Calculated properties

r2SCAN gives B1 Mo1 Nd1 O6 [#14] a nearest neighbours (B–O) of 1.33 Å, a nearest neighbours (Mo–O) of 1.75 Å and a nearest neighbours (Nd–O) of 2.40 Å.